Computed values

When Al2MoO6 (P42/mnm) is calculated with r2SCAN shifted to the HSE06 gap, the theoretical energy difference ΔE (absorption onset minus band gap) is 0.91 eV, the E_onset (direct absorption, α = 10/μm) is 3.72 eV, the 589 nm absorption coefficient due to k-conserving transitions is 0.00 per μm and the ideal solar cell efficiency η (thickness L = 0.5 μm, direct absorption) is 3.2 %.
When silver tungsten sulfide (#111) is calculated with r2SCAN+rVV10, the modulus of rigidity is 10.3 GPa, the Young's modulus is 26.4 GPa, the ν is 0.28, the ρ is 4.83 g cm⁻³, the bulk modulus of elasticity is 17.6 GPa and the AU is 4.4.
When Sc6Zn5Al (Cmmm) is calculated with DFT (r2SCAN), the average volume per atom is 18.6 Å³/atom.
We ran r2SCAN+U on Cs2CoTeO6 (C2/m) and found that its mh* along c is 2.9 m_0, its m*h,a is 24 m_0 and its hole effective mass along b is 28 m_0.
We ran DFT (r2SCAN) on Sc2NbRu5B2 (P4/mbm) and found that its L* (CIELAB colour) is 77, its CIE a* is -2, its CIELAB b* (+ yellow, − blue) is -2 and its CIE 1976 a,b chroma is 3.
We ran DFT (r2SCAN) on Y₄InN₃ (#194) and found that its imaginary part of the interband dielectric function at 0.5 eV is 11, its imaginary part of the interband dielectric function at 0.75 eV is 9.2, its imaginary part of the interband dielectric function at 1 eV is 17, its imaginary part of the interband dielectric function at 1.25 eV is 23, its imaginary part of the interband dielectric function at 1.5 eV is 12 and its imaginary part of the interband dielectric function at 2 eV is 6.2.
We ran r2SCAN+rVV10 on aluminum selenide (#109) and found that its electron band mass is 0.36 m_0.
We ran DFT (r2SCAN) on Y3Mg2Au3 (P63/mcm) and found that its Vzz(Y) is -3.91 ×10²¹ V/m², its η of the EFG at Y is 0.22 and its Vzz(Mg) is 0.01 ×10²¹ V/m².
When LaBS3 (C2/m) is calculated with DFT (r2SCAN), the average net Bader charge per La atom is 1.97 e, the average net Bader charge per B atom is 1.65 e and the average net Bader charge per S atom is -1.21 e.
We ran DFT (r2SCAN) on Mg₅Au₆ (#71) and found that its imaginary part of the interband dielectric function at 3 eV is 3.4 and its imaginary part of the interband dielectric function at 5 eV is 2.7.
We ran DFT (r2SCAN) on TaPd₄In (#12) and found that its Ta-5d N(EF) per eV per Ta atom is 1.37, its Pd-4d N(EF) per eV per Pd atom is 0.27, its In-5s N(EF) per eV per In atom is 0.073 and its In-5p N(EF) per eV per In atom is 0.32.
When CuNpO₂(TeO₃)₂ (#2) is calculated with r2SCAN+U+rVV10, the theoretical direct band gap is 1.66 eV and the theoretical band gap in the presence of spin-orbit coupling is 1.51 eV.